Computed values

SG4 gives W2NbTa [No. 47] (-1.5% equibiaxial strain in (001)) a volume per atom of 16.3 Å^3/atom.
r2SCAN predicts that GaNi7As2 [No. 139] has a volume per atom of 12.3 Å^3/atom.
HSE06+D3 predicts that ZnSn2CdO4 [No. 44] (lattice parameters set to MgSn2ZnO4 values) has an avg. NN distance rNN of 2.080 Å and an average Cd-site bond length (4 nearest neighbors) of 2.223 Å.
r2SCAN predicts that CuTlO2 [No. 194] (+1.5% equibiaxial strain in (0001)) has a (0001) out-of-plane strain of -1.065 %.